Simulation summary

InTaOBr4 (space group C2)
functional: an independent-particle absorption spectrum (r2SCAN+rVV10, shifted to HSE06's gap)
double refraction for 589 nm light: 1.218
real part of the complex refractive index at 589 nm: 3.02
calculated absorption onset offset E$_{onset}$ − E$_g$: 0.48 eV

AuSiAs (space group Cmc2$_1$, No. 36)
functional: r2SCAN
formation energy: -0.05 eV/atom

In$_2$NbMoS$_4$ (space group Pmm2, No. 25)
functional: vdW-DF3-opt2
net spin moment: 0.00 μ_B/atom

NaMo$_6$Se$_8$ (space group R$\bar{3}$, No. 148)
functional: r2SCAN
width of the photon-energy range with indefinite permittivity: 0.00 eV
chroma: 4
CIELAB lightness: 69
a*: -3
CIELAB yellow-blue coordinate b*: 3
smallest principal value of ħω_p: 1.10 eV

MgCu2-type YNi$_2$
functional: r2SCAN
flat-surface solar absorptance: 37 %
plasmonic figure of merit −ε′/ε″ at 633 nm: 0.24
633 nm reflectivity: 64 %
T$_{vis}$ (daylight, 10 nm thick film): 20 %
absolute reflectance anisotropy between polarizations at 633 nm: 0 points
imaginary part of the interband dielectric function averaged over 800–2500 nm: 52.6

ThTe$_2$Cl$_2$ (space group P$\bar{1}$, No. 2)
functional: r2SCAN+D4
ρ: 5.30 g/cm³

ZnNbOCl$_4$ (space group Cm, No. 8)
functional: r2SCAN+rVV10
min. optical phonon freq.: -39 cm^-1
highest phonon frequency at Γ with the non-analytical term correction: 751 cm^-1

Na4AgAuBi2 (space group P-6m2)
functional: r2SCAN+rVV10
net spin moment: 0.00 μ_B/atom